Calculated properties

amorphous InGaZnO4 (cooled at 3 K/ps), O atom (neighbours Ga at 1.86 Å (which has 4 O), Ga at 1.88 Å (4 O), Ga at 1.88 Å (4 O)), defect-free, quenched sample 3, 1 eV broadening, energy scale calibrated to ZnO's measured peak by r2SCAN with half a core hole (remark: not checked against measurements; a learned potential made the glass) → peak cross-section of the O K-edge absorption (1st of 3 peaks) 1.15 Mb, peak cross-section of the O K-edge absorption (2nd of 3 peaks) 1.58 Mb, peak cross-section of the O K-edge absorption (3rd of 3 peaks) 0.41 Mb